Computed values

Task: estimate the r2SCAN meta-GGA result for the (134) Σ13 coincidence-site-lattice boundary of rhodium with an interstitial silicon atom in hole 1.
Answer: segregation energy per defect -1.50 eV, boundary energy 0.958 J/m², excess volume 0.555 Å and specific resistance 0.4941 fΩ m²

Task: estimate the r²SCAN (VASP, relaxed) result for B_Si at the a-Ti0.33(Si,Ge)0.67/Si0.5Ge0.5 contact (sample 3, plane 3, site 1, neighbours: 1 Ge, 3 Si).
Answer: segregation energy from the bulk -0.109 eV, shift of the electron barrier 0.773 eV and volume added by the dopant -10.0 Å³

Q: What does PET-MAD (a learned potential) give for the Si diffusion step along Si⁰–Si³⁺–O in SiO2/Si(001) interface model A (entry 1, d(Si–Si) = 2.39 Å, ∠Si–O–Si = 118°) at strain ε = +3.7%?
A: The energy change in the hop is 1.63 eV and the migration barrier is 1.73 eV.

Q: What does kinetic Monte Carlo on PET-MAD (a learned potential) give for O on Ir(111) exposed to 1 L O2 at 400 K?
A: The oxygen coverage is 0.27 ML.

Q: What does PET-MAD (a learned potential) give for a (11-22) grain boundary in Ru with O in hole 1 and O in hole 2?
A: The segregation energy per defect is -0.556 eV, the boundary energy is -0.217 J/m² and the excess volume is 0.808 Å.

Q: What does r²SCAN (our DFT code, on VASP's structure) give for substitutional As on Si site 2 (1 Ti and 4 Si neighbors) in layer 2 of the a-Ti0.50Si0.50/Si interface (sample 26)?
A: The segregation energy from the bulk is -0.414 eV and the shift of the electron barrier is -0.0524 eV.

Task: estimate the PET-MAD (a learned potential) result for adsorbed oxygen on a single-layer Pd skin on Ir(111) (slab strained by -0.5%).
Answer: O adsorption energy at 1/4 ML -2.00 eV, O adsorption energy from 1/4 to 1/2 ML -1.17 eV, O adsorption energy from 1/2 to 1 ML 0.2 eV and upright O vibration at 1/4 ML 478 cm⁻¹

Task: estimate the PET-MAD (a learned potential) result for Sb migrating along the Si⁰–Si³⁺–O path at the Si(110)/SiO2 interface (model A, entry 43, Si–Si distance 2.37 Å, Si–O–Si angle 145°) under -1.2% strain.
Answer: energy change in the hop 0.953 eV and migration barrier 1.44 eV

Q: What does PET-MAD (a learned potential) give for an oxygen adlayer on a Mo(110) slab strained by -4.5%?
A: The O adsorption energy at 1/4 ML is -4.88 eV, the O adsorption energy from 1/4 to 1/2 ML is -4.55 eV, the O adsorption energy from 1/2 to 1 ML is -3.92 eV and the upright O vibration at 1/4 ML is 505 cm⁻¹.

Q: What does r²SCAN (VASP, relaxed) give for the S-doped a-Ti0.50Ge0.50/Ge contact (sample 2, dopant on Ge site 7 in the film, coordination 4 Ti + 1 Ge)?
A: The segregation energy from the bulk is -3.19 eV, the shift of the electron barrier is -0.0139 eV and the volume added by the dopant is -1.46 Å³.

Q: What does LDA (SIESTA, on a learned potential's structure, single-ζ) give for the Σ3(111) GB of Mo with O_i at site 1 and C_i at site 3?
A: The specific resistance is 1.612 fΩ m².

Task: estimate the PET-MAD (a learned potential) result for Ge migration along Si⁰–C–NH (C replacing Si¹⁺, NH replacing O) at the Si(110)/SiO2 interface under +1.4% strain (model A, entry 46, Si–Si bond length 2.36 Å, Si–O–Si bond angle 146°).
Answer: energy change in the hop -1.28 eV and migration barrier 1.17 eV